First-principles data

PBEsol predicts that monoclinic ZnMg<sub>3</sub>Se<sub>3</sub>Te (Pm) has an electron effective mass m* of 0.16 mₑ.
PBEsol predicts that cubic RhPdYMg (F-43m) has a min. optical phonon freq. at Γ (imag. as negative) of 114.2 cm⁻¹.
PBEsol gives KTlCu4Nb2S8 (Pm) (+2% biaxial strain in the (100) plane, other dimensions held) a direction-averaged optical dielectric constant of 6.145 and a long-wavelength refractive index n<sub>∞</sub> averaged over polarisation directions of 2.479.
r2SCAN gives trigonal ZrGe<sub>2</sub>O<sub>6</sub> (P-31m) (sheared by +2.25% between the [11-20] and [0001] axes) a min. optical phonon freq. at Γ (imag. as negative) of 181.6 cm⁻¹, a direction-averaged optical dielectric constant of 4.276 and a long-wavelength refractive index n<sub>∞</sub> averaged over polarisation directions of 2.068.
LDA gives Ir2NiGa (P4/mmm) a DOS within ~0.2 eV of E<sub>F</sub> of 0.764 states/eV per atom and a mean Fermi velocity ⟨v<sub>F</sub>⟩ of 3.414 10⁵ m/s.
PET-OMAD-S (machine-learned potential) gives Zn3CdC4N8 (R-3m) a cell volume per atom of 11.1 Å³ per atom.
SG4 predicts that hexagonal Ir<sub>3</sub>SrB<sub>2</sub> (P6/mmm) has a C<sub>33</sub> of 487.9 GPa, a C<sub>44</sub> of 134.3 GPa, a polycrystalline Poisson's ratio ν (Hill average) of 0.257, a longitudinal wave velocity of the polycrystalline aggregate of 5.524 km s⁻¹, a transverse elastic wave velocity in the polycrystal of 3.159 km s⁻¹ and a Debye temperature derived from elastic moduli of 438.7 K.
mBEEF gives cubic TlLa<sub>7</sub> (Fm-3m) a heat of formation of -0.14 eV per atom.
PBEsol+SOC predicts that NiAs-type TiS has a DOS within ~0.2 eV of E<sub>F</sub> of 0.637 states/eV per atom.
PBEsol gives monoclinic ZnAl (Cm) a resistivity ρ at 300 K of 4.5 micro-ohm cm.
PET-OMAD-S (machine-learned potential) predicts that orthorhombic CuSb<sub>2</sub> (Pnnm) has a cell volume per atom of 22.4 Å³ per atom.
SevenNet-0 (machine-learned potential) gives AlIn2GaO4F4 (Cm) a heat of formation of -2.23 eV per atom.